DFT results

HfTiS2Se2, sheet, +2.4% uniaxial strain along a shortest lattice vector, other dimensions held by PBE → E_strained − E_unstrained 4.067 meV atom⁻¹, uniaxial stress (tension positive) 1.591 N/m
Ge2STe (space group Cm), -3% biaxial strain in the (100) plane, other dimensions held by MACE-MPA-0 (machine-learned potential) → E_strained − E_unstrained 14.38 meV atom⁻¹, mean biaxial stress (tension positive) -3.263 GPa
NbP (space group I41md), -0.5% biaxial strain in the (001) plane by PBEsol → E_strained − E_unstrained 0.798 meV atom⁻¹, mean biaxial stress (tension positive) -1.633 GPa
tetragonal PbTiO3 (space group P4mm), +2% biaxial strain in the (110) plane by PET-OMat-S (machine-learned potential) (remark: doubtful: it relaxed to a cell whose proportions differ from the given one's by over 8%) → E_strained − E_unstrained 5.218 meV atom⁻¹, mean biaxial stress (tension positive) 2.858 GPa
Cr3 Fe3 Ge2 (space group Amm2), [100]–[010] shear strain: +1.5% by PET-OMat-S (machine-learned potential) → E_strained − E_unstrained 0.198 meV atom⁻¹, shear stress 0.360 GPa
ordered Si0.5Ge0.5 (space group Pm), uniaxial [010] strain of -1.6% by GFN1-xTB (tight binding) → E_strained − E_unstrained 2.148 meV atom⁻¹, uniaxial stress (tension positive) -1.879 GPa
yuanjiangite (AuSn), (11-20) biaxial strain, ε∥ = -4.5%, ε⊥ = 0 by PET-MAD-S 1.6 (machine-learned potential) → E_strained − E_unstrained 57.44 meV atom⁻¹, mean biaxial stress (tension positive) -10.20 GPa
Mo3 Ta1 W3 (space group Cm), (001) biaxial strain, ε = -0.5% by EAM (force field) → E_strained − E_unstrained 1.184 meV atom⁻¹, mean biaxial stress (tension positive) -2.378 GPa